transition-state theory on rev-vdW-DF2//r²SCAN+rVV10 (no better than guessing on published processes) predicts that the initial uptake of bis(ethylcyclopentadienyl)ruthenium after the inhibitor bis(dimethylamino)dimethylsilane (100 Pa; a layer with a one-molecule gap in each cell wherever it stays) on Ru(0001) (clean) vs. a-Ta2O5 (4.7 OH nm⁻²) (at 10 Pa precursor) (remark: this method missed its lab check on sticking probabilities; first steps on ideal surfaces, not a film's selectivity; one patch of a glass that a learned potential made; the slab has a lower form; this approach missed its lab check on selectivity; uptake on Ru(0001) may be too high) has an orders of magnitude by which uptake on Ru(0001) is faster than on Ta2O5 at 150 °C of 25.1.

rev-vdW-DF2 gives subsurface oxygen occupying an interstitial position in Ru(0001) (5.2 O/nm² adlayer (3 per cell), weakest-bound atom placed in its most stable position 2.15 to 4.3 Å beneath the surface, all others adsorbed) a signed vertical distance of O above the clean slab's top atoms of -3.50 angstrom, a r(O–nearest Ru) of 1.89 angstrom, a distance between O and its nearest O neighbour in the adsorbed layer of 4.92 angstrom and a net Bader charge of O of -0.92 e.

r2SCAN gives an H atom (neighbours Zn at 1.61 Å (which has 3 O), Zn at 1.65 Å (3 O); nearest O at 2.27 and 2.34 Å) at interstitial H (charge -1; as H on metal; nearest metals Zn at 1.6 Å, Zn at 1.7 Å, In at 2.7 Å, Zn at 2.7 Å and In at 2.8 Å) in amorphous indium zinc oxide with an atomic In:Zn ratio of 1:3 (remark: such values missed their lab check, which had only other elements; a learned potential made the glass; usually not the lowest form at this charge) a ²H NMR quadrupolar coupling parameter C_Q of 0.056 MHz and a quadrupolar asymmetry of 0.77.

LAK with a full core hole on r²SCAN geometries gives an O atom (neighbours Ga at 1.85 Å (which has 4 O), In at 2.05 Å (5 O), Zn at 2.09 Å (5 O); 2.68 Å from the defect) at an O vacancy (charge +2; the missing O was bonded to 1 In, 1 Ga and 1 Zn; nearest metals Ga at 2.3 Å, In at 2.5 Å, Zn at 2.7 Å, Ga at 2.7 Å and Ga at 3.2 Å) in am-InGaZnO4 (broadened by 1 eV, energy scale aligned to the experimental peak of ZnO) (remark: not checked against measurements; a learned potential made the glass) an O K-edge σ_abs at peak 1 of 4 of 0.85 Mb, an O K-edge XANES peak height (absolute cross section, 2nd of 4 peaks) of 0.85 Mb, a σ_abs at the 3rd of 4 O K-edge peaks of 0.69 Mb and a maximum cross-section of the 4th of 4 peaks in the O K-edge absorption spectrum of 0.47 Mb.

RPBE//rev-vdW-DF2 predicts that an atomic Cl adsorbate on the Si termination of Mo3Si(110) after preadsorption of C6H6 to a surface density of 3.0 per nm² (in-plane cell area 2.03 nm²) (remark: the same calculation in rev-vdW-DF2 missed its lab check on clean surfaces) has a ΔE_ads (negative for stable adsorption) of -2.71 eV.

one-shot HSE06 on r²SCAN+rVV10 orbitals and geometries gives a free-standing (101) film of 6 cation layers cut from tetragonal (P42/nmc) HfO2 (indexed on a 3.6 × 3.6 × 5.2 Å cell, bare, doped with 1 Ca for Hf and 1 O vacancy per 45 Å² cell, dopants in the outermost cation layer) (remark: the same calculation in r2SCAN+rVV10 missed its lab check; includes the doped film's leaving its phase; the doped film is only metastable with the dopants in the middle) a segregation energy from the film's middle (negative if favorable) of -2.513 eV per Ca.

HSE06 on r²SCAN geometries predicts that an O atom (bonded to 2 In and 1 Zn at 1.95 to 2.09 Å) in amorphous In-Ga-Zn oxide (In:Ga:Zn = 5:1:6) (defect-free, quenched sample 4) (remark: such values missed their lab check; a learned potential made the glass) has a ¹⁷O quadrupole coupling constant (C_Q) of 4.63 MHz.

rev-vdW-DF2//r²SCAN+rVV10 predicts that the reaction PhPO3H2 → C6H6O3P* + H* (by O-H scission; PhPO3H2 = phenylphosphonic acid) on amorphous Al2O3 with 7.2 OH/nm² (A = 1.11 nm² per cell) (remark: r2SCAN+rVV10 missed its lab check on barriers; a lower path may exist; one patch of a glass that a learned potential made; other bonds change too; the slab has a lower form) has an apparent barrier (transition state vs. separated reactants) of -1.47 eV.